- a-InGaZnO₄ (cooling rate 270 K/ps), O atom (bonded to 1 Ga and 2 Zn; to 1 Ga and 3 Zn without the defect; 3.12 Å from the defect) at an O vacancy holding one H (charge -1; as H on metal; the missing O was bonded to 2 In and 1 Ga; nearest metals Zn at 1.5 Å, In at 1.9 Å, Zn at 2.1 Å, Zn at 2.6 Å and Ga at 3.0 Å): r2SCAN meta-GGA (remark: not checked against measurements; a learned potential made the glass; metals trap two of the electrons, and in HSE06 such forms are almost never as stable as charge +1; includes a lasting rearrangement of the glass; without the cell's charged background, about 0.2 eV higher per unit of positive charge; with the core hole its sign may differ) initial-state O 1s core-level binding energy shift relative to the O average in the defect-free film -0.24 eV, defect-induced initial-state shift in the O 1s binding energy of the same atom -0.42 eV